First-principles data

Within r²SCAN, a-In0.66Ga0.34O1.5 (remark: a learned potential made the glass) is found to have a static dielectric constant ε0 of 14.8.

amorphous Al81La19 oxynitride with 21% N was studied in r²SCAN (remark: a learned potential made the glass), where its static dielectric constant ε0 equals 12.2.

a-Te35Ge34Se31 was studied in r²SCAN (remark: a learned potential made the glass), where its static dielectric constant ε0 equals 17.0.

a-Se42Sb28S20Ge10 was studied in r²SCAN (remark: a learned potential made the glass), where its static dielectric constant ε0 equals 18.1.

Within r²SCAN, amorphous Al66La34 oxynitride with 47% N (remark: a learned potential made the glass) is found to have a static dielectric constant ε0 of 16.6.

amorphous Al53Hf47 oxynitride with 42% N was studied in r²SCAN (remark: a learned potential made the glass), where its static dielectric constant ε0 equals 16.5.

Within r²SCAN, a-Ge42Se31Te27 (remark: a learned potential made the glass) is found to have a static dielectric constant ε0 of 19.6.

a-Al2O3-Na2O (molar ratio 74:26) was studied in r²SCAN (remark: a learned potential made the glass), where its static dielectric constant ε0 equals 7.29.

Within r²SCAN, a-SiO2-Al2O3-Y2O3 (molar ratio 75.8:14.9:9.3) (remark: a learned potential made the glass) is found to have a static dielectric constant ε0 of 6.67.

Within r²SCAN, amorphous Sn40Ga38In22 oxide (remark: a learned potential made the glass) is found to have a static dielectric constant ε0 of 15.8.

a-ZrO2-TiO2-La2O3 (molar ratio 84.4:11.5:4.2) was studied in r²SCAN (remark: a learned potential made the glass), where its static dielectric constant ε0 equals 24.3.

Within r²SCAN, a-SiO2-MgO (molar ratio 53:47) (remark: a learned potential made the glass) is found to have a static dielectric constant ε0 of 6.39.

a-SiO2-GeO2-ZnO (molar ratio 73:22:5) was studied in r²SCAN (remark: a learned potential made the glass), where its static dielectric constant ε0 equals 4.73.

Within r²SCAN, a-Al2O3-TiO2-HfO2-MgO (molar ratio 25.8:32.7:28.9:12.6) (remark: a learned potential made the glass) is found to have a static dielectric constant ε0 of 15.7.

Within r²SCAN, a-Al2O3-Y2O3-ZrO2 (molar ratio 51.8:30:18.2) (remark: a learned potential made the glass) is found to have a static dielectric constant ε0 of 14.2.

amorphous Y90Al10 oxide was studied in r²SCAN (remark: a learned potential made the glass), where its static dielectric constant ε0 equals 16.0.